Crystal	Symmetry	System	Theory	Remark	Result
a free-standing (11-20) film of 6 cation layers cut from α (corundum, R-3c) Al2O3	-	indexed on a 4.8 × 4.8 × 13.0 Å cell, bare	PBEsol in Quantum ESPRESSO on r2SCAN+rVV10 geometries	not checked against measurements	surface energy per unit area (mean of both faces) 2.22 J m⁻²
AlN	-	complex of Y incorporated on the Al sublattice and an Al vacancy defect, spin magnetic moments of 3 and 2 μB in charge states 0 and -1, respectively	HISS	the spin is unsure; such values missed their lab check	reorganisation energy λ for q = 0, starting at the q = -1 equilibrium geometry 0.72 eV; Huang-Rhys parameter for charge state 0, from the relaxed geometry of charge state -1 11; effective phonon energy at charge 0, 0/-1 configuration coordinate 55 meV; reorganisation energy λ for q = -1, starting at the q = 0 equilibrium geometry 0.71 eV; Huang-Rhys parameter for charge state -1, from the relaxed geometry of charge state 0 11; effective phonon energy at charge -1, 0/-1 configuration coordinate 57 meV
amorphous SiO2 with one OH group to six Si (modelled as Si36O75H6)	-	one He atom	r2SCAN+rVV10	not checked against measurements; the glass is a bond-switching model	median permeation activation energy E_P (5 cells, maximum along the most favorable pathway through the glass, measured from the free gas) 0.22 eV; ZPE-corrected permeation barrier (highest point on the lowest-barrier path through the glass, relative to the free gas, median of 5 cells) 0.27 eV; activation energy for diffusion, from the most stable site to the top of the easiest path through the glass (median of 5 cells) 0.27 eV; median ZPE-corrected diffusion barrier over 5 cells, from the most stable site to the highest point of the easiest path through the amorphous network 0.30 eV
RuAl	Pm3̄m	compressed along the [110] axis, cell otherwise free to relax	RPBE	not checked against measurements; in r2SCAN an instability sets in before the peak	ideal compressive strength (first maximum of the true stress) 32.8 GPa; nominal compressive strain at the stress maximum 14 %
step acac → CH₃C(O)CHC(CH₂)O + H with all species adsorbed on ruthenium (0001)	-	acac: acetylacetonate	r2SCAN+rVV10//rev-vdW-DF2	not checked against measurements	reaction energy with each species adsorbed separately -0.72 eV
NiSi	Pmmn	(111) top surface, current in that plane and perpendicular to [1-10], single crystal with fully diffuse surfaces, with the a axis shorter than b	r2SCAN + a Boltzmann size-effect model	not checked against measurements; its bulk resistivity comes from a calculation that missed its lab check	electrical resistivity at T = 295 K for a square cross-section interconnect line with 5 nm width 28.8 micro-ohm cm; electrical resistivity at T = 295 K for a square cross-section interconnect line with 10 nm width 18.3 micro-ohm cm; electrical resistivity at T = 295 K for a square cross-section interconnect line with 20 nm width 12.9 micro-ohm cm
α-quartz SiO₂	P3₂21	K interstitial defect, minimum-energy configuration at every charge state	DD-r2SCAN	a doubtful state; depends on the cell's size; not checked against measurements	lowest eigenvalue of the elastic dipole tensor in charge state -1, with the Fermi level at the VBM (positive for lattice expansion) 7.8 eV; intermediate principal double-force moment of the defect (elastic dipole, positive = expansive), charge -1, Fermi level at the top of the valence band 10.2 eV; highest principal component of the elastic dipole tensor, P_max (charge state -1, Fermi level at the valence band maximum, positive for expansion of the host) 21.4 eV
monoclinic HfO₂	-	B interstitial defect, total magnetization (μB): 0 for q = +3, 1 for q = +2, metastable minimum for q = +3	r²SCAN	one charge is never the lowest (negative U); such energies were too low in their lab check	vertical optical ionization energy, electron to the conduction band, initial charge state +2 3.26 eV
OH/Si(111) at 1 ML coverage (one OH on every topmost Si)	-	etch step (*Si)3Si(OH) + HCl(g) → (*Si)3SiCl + H2O(g) (HCl replacing OH), 1.15 nm² surface cell	HSE06-D3(BJ)//r2SCAN+rVV10	its k-points omit Γ, so the gap may be too wide	computed band gap of the thin slab before the reaction step, including surface states 1.74 eV; energy of the highest occupied state of the initial slab, referenced to vacuum -4.91 eV; lowest unoccupied orbital energy of the initial slab on the absolute vacuum scale -3.17 eV; computed gap between the highest occupied and lowest unoccupied levels of the thin slab, surface states included, after the step and loss of any gaseous product 1.74 eV; highest occupied orbital energy ε_HOMO of the slab relative to E_vac (post-step, any volatile product removed) -5.16 eV; lowest unoccupied orbital energy ε_LUMO of the slab relative to E_vac (post-step, any volatile product removed) -3.42 eV
atomic N adsorbed on Co/Si-terminated CoSi(100) precovered with 9.4 SiCl per nm²	-	surface cell area 1.17 nm²	r2SCAN+rVV10//rev-vdW-DF2	the same calculation in rev-vdW-DF2 missed its lab check on clean surfaces; the energy of spin polarization is rev-vdW-DF2's; the slab's lower magnetic state isn't used	shift in adsorption energy vs. the clean surface (positive if weaker) 0.79 eV
hydroxylated anatase TiO₂ (001) (4.7 terminal OH nm⁻²) loaded with 0.8 HCl nm⁻²	-	1.28 nm² surface cell	r2SCAN+rVV10	a rebuilt layer, which a real surface needn't reach	⟨q_Bader⟩ before modification, surface O sites taking up 1 added H -1.09 e; mean Bader charge of surface O bonded to 1 added H, after modification -1.21 e; initial mean bond distance to back-bonded Ti neighbors, intact bonds, for surface O that takes up 1 added H 1.799 Å; mean bond distance from surface O carrying 1 added H to its back-bonded Ti neighbours, intact bonds, after modification 1.872 Å
hydroxylated h-La₂O₃(0001) with 10.0 OH/nm²	-	reaction O-H* + O-Hf(C5H5)(NMe2)2* → (O)2Hf(C5H5)(NMe2)* + HNMe2 (later ligand exchange; following O-H* + HfCp(NMe2)3 → O-Hf(C5H5)(NMe2)2* + HNMe2; the grafted Hf is bonded to one O and one OH of the surface), 1.20 nm² surface cell	HSE06-D3(BJ)//r2SCAN+rVV10	r2SCAN+rVV10 missed its lab check on barriers	energy barrier 0.31 eV; E_b,rev referenced to the adsorbed products 0.42 eV; maximum uphill energy along the full pathway through desorption, from any state to any later one 0.61 eV
MoO(OH)Br₂* → MoO₂Br₂* + H* on the Si-terminated (101̄1) surface of hexagonal MoSi₂	-	-	rev-vdW-DF2	-	O-H bond length in the transition state (breaking bond) 1.36 Å; ν‡ (magnitude of the imaginary frequency, fixed slab) 1380 1/cm; q_ads(TS), net Bader charge -2.24 e; ZPE correction to E_a,fwd -0.18 eV
gaseous V(NMe2)	-	name: (dimethylamido)vanadium	r2SCAN-D4//ωB97X-D3(BJ)	the triplet is spin-contaminated, so the true gap may differ much	E_el(S = 1) − E_el(S = 2) 0.70 eV
amorphous In-Zn oxide (In:Zn = 1:5)	-	Zn atom (bonded to 4 O; 3.42 Å from the defect) at interstitial H (charge -1; as H on metal; nearest metals Zn at 1.6 Å, In at 2.1 Å, Zn at 2.6 Å, Zn at 3.2 Å and Zn at 3.2 Å)	r²SCAN	not checked against measurements; a learned potential made the glass; usually not the lowest form at this charge; without the cell's charged background, about 0.2 eV higher per unit of positive charge; with the core hole its sign may differ	initial-state zinc 1s core-electron binding energy minus its mean value in the film without defects 0.04 eV; Zn 1s binding energy shift without final-state effects, relative to the same atom in the absence of the defect -0.03 eV
Fe	Im3̄m	fully relaxed (001)[100] shear deformation	PBEsol	-	stored elastic energy under 18.4% shear deformation 143.2 meV/atom; stored elastic energy under 18.8% shear deformation 149.5 meV/atom; stored elastic energy under 19.2% shear deformation 156.1 meV/atom